DFT results

In<sub>3</sub>ClF<sub>2</sub> in R3; r²SCAN+rVV10; shear modulus: 5 GPa; Young's modulus: 15 GPa
ZnHf<sub>5</sub>B<sub>8</sub> in R-3m; r2SCAN; shear modulus: 166 GPa; Young's modulus: 392 GPa
YScO3 in R-3; r2SCAN; shear modulus: 73 GPa; Young's modulus: 191 GPa
coesite (SiO<sub>2</sub>) in C2/c; r2SCAN; shear modulus: 62 GPa; Young's modulus: 156 GPa [experimental value: shear modulus 61.6 GPa (coesite, single crystal, 298 K), Young's modulus 157.06 GPa (coesite, 298 K, isotropic aggregate average from single-crystal elastic constants)]